According to DFT (r2SCAN), CaLaSn2 in Amm2 has a superconducting critical temperature Tc at μ* = 0.10 of 1.1 K and a superconducting critical temperature Tc at μ* = 0.16 of 0.25 K.

According to DFT (r2SCAN), orthorhombic Ni4LaSi in Cmmm has a superconducting critical temperature Tc at μ* = 0.10 of 0.36 K and a superconducting critical temperature Tc at μ* = 0.16 of 0.00 K.

According to DFT (r2SCAN), MAX-phase V2GeC has a superconducting critical temperature Tc at μ* = 0.10 of 3.5 K and a superconducting critical temperature Tc at μ* = 0.16 of 0.96 K.

According to DFT (r2SCAN), Y3RhIn5 in P-62m has a superconducting critical temperature Tc at μ* = 0.10 of 0.00 K and a superconducting critical temperature Tc at μ* = 0.16 of 0.00 K.

At the DFT (r2SCAN) level, Ti6Pd7Al16 in Fm-3m shows a superconducting critical temperature Tc at μ* = 0.10 of 3.8 K and a superconducting critical temperature Tc at μ* = 0.16 of 1.8 K.

At the DFT (r2SCAN) level, tetragonal RhSrGe3 in I4mm shows a superconducting critical temperature Tc at μ* = 0.10 of 1.1 K and a superconducting critical temperature Tc at μ* = 0.16 of 0.24 K.

At the DFT (r2SCAN) level, hexagonal Ru3Mo in P-6m2 shows a superconducting critical temperature Tc at μ* = 0.10 of 11 K and a superconducting critical temperature Tc at μ* = 0.16 of 6.6 K.

At the DFT (r2SCAN) level, beta-WP2 shows a superconducting critical temperature Tc at μ* = 0.10 of 0.00 K and a superconducting critical temperature Tc at μ* = 0.16 of 0.00 K.

At the DFT (r2SCAN) level, BaCuIn2Ge in I4mm shows a superconducting critical temperature Tc at μ* = 0.10 of 0.17 K and a superconducting critical temperature Tc at μ* = 0.16 of 0.00 K.

At the DFT (r2SCAN) level, NiRh4Zn5 in P4/mmm shows a superconducting critical temperature Tc at μ* = 0.10 of 0.00 K and a superconducting critical temperature Tc at μ* = 0.16 of 0.00 K.

According to PBEsol+SOC, tetragonal Ir2SrGe2 in I4/mmm has a superconducting critical temperature Tc at μ* = 0.10 of 0.00 K and a superconducting critical temperature Tc at μ* = 0.16 of 0.00 K.

At the PBEsol+SOC level, hexagonal GaAuV4C2 in P-6m2 shows a superconducting critical temperature Tc at μ* = 0.10 of 0.00 K and a superconducting critical temperature Tc at μ* = 0.16 of 0.00 K.

At the DFT (r2SCAN) level, Hf2GaN in P63/mmc shows a superconducting critical temperature Tc at μ* = 0.10 of 0.67 K and a superconducting critical temperature Tc at μ* = 0.16 of 0.00 K.

At the DFT (r2SCAN) level, V2CP MAX phase in P63/mmc shows a superconducting critical temperature Tc at μ* = 0.10 of 0.66 K and a superconducting critical temperature Tc at μ* = 0.16 of 0.00 K.

According to DFT (r2SCAN), B2 RuSi has a superconducting critical temperature Tc at μ* = 0.10 of 0.00 K and a superconducting critical temperature Tc at μ* = 0.16 of 0.00 K.

At the PBEsol+SOC level, HfRh4Zn2Al in P4/mmm shows a superconducting critical temperature Tc at μ* = 0.10 of 0.00 K and a superconducting critical temperature Tc at μ* = 0.16 of 0.00 K.

According to DFT (r2SCAN), skutterudite Pt4LaGe12 has a superconducting critical temperature Tc at μ* = 0.10 of 14 K and a superconducting critical temperature Tc at μ* = 0.16 of 9.8 K.

According to DFT (r2SCAN), orthorhombic Zr4SiN2 in Cmcm has a superconducting critical temperature Tc at μ* = 0.10 of 3.9 K and a superconducting critical temperature Tc at μ* = 0.16 of 1.3 K.

According to DFT (r2SCAN), GaTi3C2 MAX phase has a superconducting critical temperature Tc at μ* = 0.10 of 0.00 K and a superconducting critical temperature Tc at μ* = 0.16 of 0.00 K.

According to DFT (r2SCAN), Sc3InO in Pm-3m has a superconducting critical temperature Tc at μ* = 0.10 of 0.45 K and a superconducting critical temperature Tc at μ* = 0.16 of 0.00 K.

At the PBEsol+SOC level, La2IrAu3Ge4 in P4mm shows a superconducting critical temperature Tc at μ* = 0.10 of 0.72 K and a superconducting critical temperature Tc at μ* = 0.16 of 0.15 K.

At the PBEsol+SOC level, tetragonal Au2PdMg in P4/mmm shows a superconducting critical temperature Tc at μ* = 0.10 of 0.00 K and a superconducting critical temperature Tc at μ* = 0.16 of 0.00 K.

At the DFT (r2SCAN) level, hexagonal Cu2Nb in P6/mmm shows a superconducting critical temperature Tc at μ* = 0.10 of 0.00 K and a superconducting critical temperature Tc at μ* = 0.16 of 0.00 K.

At the DFT (r2SCAN) level, trigonal Ga6Zr10C in P-31m shows a superconducting critical temperature Tc at μ* = 0.10 of 4.5 K and a superconducting critical temperature Tc at μ* = 0.16 of 2.2 K.